According to r2SCAN, Bi1 Ga2 Mg4 in No. 119 has a formation energy of -0.11 eV/atom.

At the r2SCAN level, Ga1 Ru4 Sc5 in No. 123 shows a formation energy of -0.63 eV/atom.

According to r2SCAN, Sc2Ni6P5 in I4/mmm has a formation energy of -0.90 eV/atom.

At the r2SCAN level, Sc2 Tl1 in No. 194 shows a formation energy of -0.37 eV/atom.

According to r2SCAN, Ba2 Cr1 N3 in No. 64 has a formation energy of -1.00 eV/atom.

According to r2SCAN+U, Lu2 O6 Pu1 in No. 71 has a formation energy of -3.35 eV/atom.

At the r2SCAN+rVV10 level, Ba1 Mn2 Sb2 in No. 139 shows a formation energy of -0.74 eV/atom.

According to r2SCAN, In4 La1 Ni1 in No. 63 has a formation energy of -0.49 eV/atom.

According to r2SCAN, Cu2 H3 K1 in No. 63 has a formation energy of -0.09 eV/atom.

At the r2SCAN level, F5 Pb1 Yb1 in No. 15 shows a formation energy of -3.47 eV/atom.

At the r2SCAN level, Sr3Pt3Ga8 in C2/m shows a formation energy of -0.70 eV/atom.

According to r2SCAN, Cr1 V1 W2 in No. 123 has a formation energy of 0.01 eV/atom.

At the r2SCAN level, As2 Eu1 Li1 O7 in No. 1 shows a formation energy of -1.97 eV/atom.

At the r2SCAN+rVV10 level, Ba8 Pt1 Rh3 in No. 166 shows a formation energy of -0.29 eV/atom.

According to r2SCAN, ordered ZrSn₀.₅Ge₀.₅Te in No. 115 has a formation energy of -0.83 eV/atom.

According to r2SCAN, Ga2 Nb3 Ti1 in No. 65 has a formation energy of -0.31 eV/atom.

At the r2SCAN level, Au3 Sb4 V2 in No. 194 shows a formation energy of -0.08 eV/atom.

At the r2SCAN level, Au1 Pd1 Sb1 in No. 107 shows a formation energy of -0.15 eV/atom.

As measured, C1 Mg1 N2 (R-3m) has a formation enthalpy of -61 kcal/mol (298 K). According to r2SCAN, C1 Mg1 N2 in No. 62 has a formation energy of -0.72 eV/atom.

According to r2SCAN+rVV10, La2 S6 Tl3 U1 in No. 12 has a formation energy of -1.60 eV/atom.

At the r2SCAN+rVV10 level, Gd1 Po2 Tl1 in No. 166 shows a formation energy of -0.97 eV/atom.

According to r2SCAN, Li1 Lu2 O6 Os1 in No. 14 has a formation energy of -2.69 eV/atom.

According to r2SCAN+rVV10, In3 Sc2 Se6 Tm1 in No. 12 has a formation energy of -1.40 eV/atom.

At the r2SCAN level, Cu1 In1 Nb1 Zn1 in No. 47 shows a formation energy of -0.06 eV/atom.